Q: What does PBEsol ΔSCF on r2SCAN geometries give for a Hf atom (bonded to 7 O at 2.04 to 2.38 Å; 2.1 Å from the defect's centre; 3.2 Å into the monoclinic HfO2(010) from the electrode's outer plane) at an O vacancy (2.1 Å into the monoclinic HfO2(010) from the electrode's outer plane) in a stack of TiN(001)/m-HfO2(010)/TiN(001) (+7.5 O/nm²) (remark: atoms' shifts narrowly missed their lab check; one small model of the interface; includes a wider rearrangement of the stack; the frozen core made Hf's shifts 21% too large in test molecules)?
A: The defect-induced shift in the Hf 4f binding energy of the same atom is 0.12 eV, the Hf 4f ΔBE, initial-state part (with defect minus without, same atom) is 0.07 eV and the Hf 4f ΔBE, final-state part (with defect minus without, same atom) is 0.05 eV.

Q: What does r2SCAN ΔSCF give for the Al_Hf–Al_Hf complex in monoclinic hafnium(IV) oxide (charge 0, atom: Hf with 6 O at 1.98 to 2.24 Å, 3.6 Å from the defect) (remark: such values missed their lab check, which had only other elements; the frozen core may make Hf's shifts 10 to 20% too large)?
A: The Hf 4f binding energy shift with respect to the pristine bulk is 0.06 eV, the initial-state Hf 4f binding-energy shift with respect to the pristine crystal is 0.07 eV and the final-state contribution to the Hf 4f core-level shift relative to the perfect crystal is -0.01 eV.